Calculated properties

DFT-LDA run on SnZrScC (P-6m2), (11-20) surface, 5.0 Å thick film finished: work function = 3.6 eV
r2SCAN meta-GGA run on ZnCsAs (C2/m), (010) surface, 8.3 Å thick film finished: theoretical direct gap E_g,dir = 1.046 eV
rev-vdW-DF2 run on InSbS (Cm) finished: volume = 28 Å3/atom
TASK run on Cd3MgS3Se (P3m1), neutral Cd monovacancy (V_Cd) (site 3 of 3), 32-site supercell finished: theoretical highest occupied to lowest unoccupied eigenvalue gap = 0.000 eV
r2SCAN+SOC run on Ga2Au2MgSr (P-3m1), (10-10) surface, 11.6 Å thick film finished: work function = 4.4 eV
r2SCAN meta-GGA run on Zr3Sn (Pm-3m), (111) surface, 15.3 Å film finished: DOS near E_F (about ±0.2 eV) = 1.071 states/eV per atom
DFT (PBEsol) run on Ru3NiIr12 (Immm) finished: DOS near E_F (about ±0.4 eV) = 0.980 states/eV per atom, ΔE_mix vs. I4/mmm Ir3Ni and I4/mmm Ir3Ru = 4.571 meV per atom
r2SCAN meta-GGA run on ZnSrAsF (P4/nmm), (100) surface, 8.1 Å thick film finished: specific surface energy = 0.8 J m-2
r2SCAN+rVV10 run on ordered Sn0.1875Ge0.1875Si0.625 (Cm), neutral Sn monovacancy (V_Sn) (next to 3 Ge and 1 Sn), 32-site supercell, all Δμ = 0 relative to the elemental phases finished: defect formation energy = 2.3 eV
r2SCAN+D3(BJ) run on Hf2N2Se (Immm), (100) surface, 12.4 Å film finished: electron affinity = 3.1 eV
r2SCAN meta-GGA run on Ru3Nb2Ca (P4/mmm), Ir incorporated on the Ru sublattice (Ir_Ru) (14-fold site), site fraction 1/12 finished: unit-cell edge length a = 3.192 angstrom, c = 10.20 angstrom, mean dopant–neighbour distance over the 14 closest atoms = 2.938 angstrom, volume change per atom = 0.530 %
DFT (PBEsol) run on Ga4InP4Sb (Imm2) (remark: without LO-TO splitting) finished: top zone-centre optical mode = 371 cm⁻¹
PET-MAD-S 1.6 (machine-learned potential) run on SnZnSc (Pnma), (001) surface, 12.3 Å thick film finished: specific surface energy = 1.1 J m-2
optB86b-vdW run on PtIrCaSi2 (P4/nmm), (100) surface, 4.1 Å thick film (remark: doubtful: it includes the strain energy of another functional's geometry) finished: specific surface energy = 1.6 J m-2
r2SCAN meta-GGA run on Sc5P4O (I4) finished: DOS near E_F (about ±0.4 eV) = 0.204 states/eV per atom
r2SCAN+rVV10 run on ordered Hf0.5Ti0.5Se2 (Imma), neutral F in an interstitial position (F_i), 24-site supercell, all Δμ = 0 relative to the elemental phases (remark: doubtful: it includes the strain energy of another functional's geometry) finished: defect formation energy = -0.4 eV